Simulation summary

According to DFT-r2SCAN, YAu₃O₃ (#1) has a heat of formation of -1.4 eV/atom.
At the r2SCAN+rVV10 level, GdBi3O6 (P2/c) shows a heat of formation of -1.9 eV/atom.
According to DFT-PBEsol, SmPt3Al9 (R32) has a heat of formation of -0.8 eV/atom.
At the DFT-r2SCAN level, Y3O4 (Pnma) shows a heat of formation of -3.6 eV/atom.
At the r2SCAN+rVV10 level, Sc3AsO6 (P-1) shows a heat of formation of -3.3 eV/atom.
According to DFT-r2SCAN, Nb₂HgZn₂Al₂Si₂ (#63) has a heat of formation of -0.3 eV/atom.
At the r2SCAN+rVV10 level, In₅BiSe (#11) shows a heat of formation of -0.1 eV/atom.
According to r2SCAN+U, V2MoO5 (Cc) has a heat of formation of -2.3 eV/atom.
At the DFT-r2SCAN level, Sc₃Si (#63) shows a heat of formation of -0.5 eV/atom.
According to HSEsol, K₃SmSb₂ (#72) has a heat of formation of -0.7 eV/atom.
At the DFT-HSE06 level, Ca₆Pt₅RhF₂₄ (#2) shows a heat of formation of -2.6 eV/atom.
According to DFT-r2SCAN, CaMgO2 (R-3m) has a heat of formation of -3.0 eV/atom.
According to DFT-r2SCAN, Ti₅Mn₂Pd₃ (#166) has a heat of formation of -0.3 eV/atom.
At the DFT-r2SCAN level, Mg2SbN3 (Cmme) (no spin) shows a heat of formation of -0.4 eV/atom.
At the DFT-r2SCAN level, LiNi (#187) shows a heat of formation of 0.0 eV/atom.
At the DFT-r2SCAN level, RbCr₃O₈ (#147) shows a heat of formation of -2.1 eV/atom.